DFT results

hexagonal RbAs$_4$O$_6$I [#191]
functional: r2SCAN
ε$_∞$ (r2SCAN): 4.08

FeSi-type OsSi, temperature: 300
functional: r2SCAN+rVV10
lattice thermal conductivity along the most conductive direction at 300 K (BTE, r2SCAN): 17.23 W m-1 K-1
lowest directional κ$_L$ at 300 K (r2SCAN, phonon BTE): 17.23 W m-1 K-1
ratio of κ$_L$ in the most conductive direction to that in the least conductive at 300 K (Boltzmann transport, r²SCAN): 1.00
κ$_L$ (avg., isotopically pure, 300 K, r2SCAN-BTE): 17.52 W m-1 K-1
average phonon linewidth-to-frequency ratio at 300 K from the Boltzmann transport equation with r2SCAN: 0.5 %
phonon MFP at 50% of cumulative κ$_L$ at 300 K from the Boltzmann transport equation with r2SCAN: 50.0 nm

cubic Cs$_2$SbCl$_6$ [#225]
functional: PBE
mass density: 3.20 g cm⁻³
decomposition energy ΔE$_d$ (compound minus competing phases): -16 meV per atom
cohesive energy (E$_{coh}$): 2.84 eV per atom
N(E$_F$): 0.65 per eV per atom

hexagonal GdScBe$_2$Si$_2$ (gadolinium scandium beryllium silicide) [#187]
functional: PBEsol, quasi-harmonic to first order
direction-averaged linear CTE at 300 K from PBEsol: 9.1 ppm/°C
PBEsol mean coefficient of linear thermal expansion (CLTE) between 300 and 1000 K: 10.4 ppm/°C
PBEsol Grüneisen parameter γ at 300 K: 1.22

tetragonal SrLiAsO$_4$ [#82]
functional: r2SCAN
mass density: 4.06 g cm⁻³
decomposition energy ΔE$_d$ (compound minus competing phases): 24 meV per atom
cohesive energy (E$_{coh}$): 4.85 eV per atom

RbTlSeO3 [P-3, No. 147]
functional: r2SCAN
mass density: 5.46 g cm⁻³
decomposition energy ΔE$_d$ (compound minus competing phases): -2 meV per atom
cohesive energy (E$_{coh}$): 3.55 eV per atom

monoclinic Na$_2$P$_3$ (sodium phosphide) [#12]
functional: r2SCAN+rVV10
G-modulus: 13 GPa
E-modulus: 32 GPa

KCu2F6 [I41md]
functional: r2SCAN
volume: 14 Å³/atom